[r2SCAN+rVV10] BeMgTe2 (I-42d, No. 122): magnetization M = 0.00 μB/atom
[r²SCAN] FeTaAs (Pnma, No. 62): magnetization M = 0.00 μB/atom